First-principles data

monoclinic La₅YN₅ in C2/m, no. 12
functional: r2SCAN meta-GGA
Bader volume averaged over La sites: 22.9 Å^3
Bader volume averaged over Y sites: 14.4 Å^3
Bader volume averaged over N sites: 16.7 Å^3

tetragonal CrRh₅Zn₄ in P4/mmm, no. 123
functional: r2SCAN meta-GGA
Bader volume averaged over Cr sites: 9.7 Å^3
Bader volume averaged over Rh sites: 16.4 Å^3
Bader volume averaged over Zn sites: 10.5 Å^3

orthorhombic Ca₅CrN₅ in Pbcm, no. 57
functional: r2SCAN meta-GGA
Bader volume averaged over Ca sites: 13.1 Å^3
Bader volume averaged over Cr sites: 8.5 Å^3
Bader volume averaged over N sites: 18.5 Å^3

orthorhombic Pd₂InSi in Pmmn, no. 59
functional: r2SCAN meta-GGA
Bader volume averaged over Pd sites: 19.1 Å^3
Bader volume averaged over In sites: 19.9 Å^3
Bader volume averaged over Si sites: 11.8 Å^3